Computed values

| crystal | case | functional | remark | log10 of the uptake selectivity for Co(0001) over TiO2 (ratio of rates) at 150 °C | log10 of the uptake selectivity for Co(0001) over TiO2 (ratio of rates) at 250 °C | log10 of the uptake selectivity for Co(0001) over TiO2 (ratio of rates) at 350 °C |
|---|---|---|---|---|---|---|
| clean Co(0001) vs. amorphous TiO2 with 4.1 OH/nm² | initial uptake of TiCl4 with no inhibitor, precursor partial pressure 10 Pa | transition-state theory on optB88-vdW//r2SCAN+rVV10 (no better than guessing on published processes) | r2SCAN+rVV10 missed its lab check on sticking probabilities; first steps on ideal surfaces, not a film's selectivity; one patch of a glass that a learned potential made; this approach missed its lab check on selectivity; uptake on Co(0001) may be too high; uptake on TiO2 may be too high | 0.0 | 0.0 | 0.0 |